HSE run on rutile germanium dioxide, Si_Ge-V_Ge pair, charge -2, spin 1, about C1 symmetry, nucleus: O with 2 Ge at 1.90 to 1.91 Å, with the most spin finished: principal ¹⁷O hyperfine value (smallest in size) = 37.2 MHz, principal ¹⁷O hyperfine value (middle in size) = 39.2 MHz, principal ¹⁷O hyperfine value (largest in size) = -161 MHz, core-polarization part of the isotropic ¹⁷O hyperfine coupling = 56.5 MHz
HSE06-D3(BJ)//r2SCAN+rVV10 run on α-cristobalite SiO2(101) with 4.9 single silanols per nm², reaction O-Mn(iPr-amd)* + H2S → O-Mn(SH)* + HiPr-amd (co-reactant's ligand exchange; following O-H* + Mn(iPr-amd)2 → O-Mn(iPr-amd)* + HiPr-amd; the grafted Mn is bonded to one O and one OH of the surface; iPr-amd = N,N'-diisopropylacetamidinato), 1.63 nm² cell (remark: r2SCAN+rVV10 missed its lab check on barriers; a barrierless path may exist; a lower path may exist) finished: activation barrier (from the adsorbed state) = 0.22 eV, transition-state energy (relative to the separated reactants) = -0.25 eV, reverse barrier (from the adsorbed products) = 1.30 eV, overall barrier (largest rise from any state to a later one, desorption included) = 1.91 eV
r2SCAN on HSE06 geometries run on diamond cubic Si [Fd-3m], C on Si's site next to Te on Si's site, charge +1, spin 1/2, about C3v symmetry, nucleus: Si with 4 Si at 2.35 to 2.36 Å, 5.51 Å from the atom with the most spin, mean of 3 alike (remark: sensitive to the k-mesh; the isotropic part lacks core polarization) finished: isotropic ²⁹Si hyperfine coupling a = -11.9 MHz, axial ²⁹Si hyperfine coupling b (A∥ = a + 2b) = -1.72 MHz
rev-vdW-DF2 run on reaction SiN(C(CH3)(NCH(CH3)2))(CH(CH3)2)* → iPr-amd* + Si* on Ni/Si-terminated NiSi(010) (axes b < a < c), iPr-amd: N,N'-diisopropylacetamidinate (remark: this method missed its lab check; the surface itself rearranges) finished: activation barrier from the adsorbed reactant = 0.52 eV